Crystal, Symmetry, Theory, Remark, Energy of formation [eV per atom]
β-lutetium disilicate, -, LDA, doubtful: it includes the strain energy of another functional's geometry, -3.51
SrSnSSe, P4/mmm, RPA@r2SCAN, -, -1.41
AgRuLa2C, No. 123, vdW-DF2, -, -0.45
MgPb3Sn2Te6, P3m1, HSE06, -, -0.48